First-principles data

Compound & Space group & System & Theory & Near-Fermi-level density of states (DOS, window half-width ≈ 0.4 eV) [states/eV per atom] \\
\hline
YRh3B2 & P6/mmm & - & vdW-DF & 0.389 \\
monoclinic S$_{5}$Te$_{3}$V$_{2}$W$_{2}$ & #6 & neutral antisite sulfur on the tungsten sublattice (3-fold site), 24-atom simulation cell & DFT (r2SCAN) & 0.352 \\
Y4HfZrAs5P & Cm & - & DFT (LDA) & 0.303 \\
tetragonal O$_{4}$RhSb & #109 & neutral vacant rhodium site, 24-atom simulation cell & DFT-PBEsol & 0.408 \\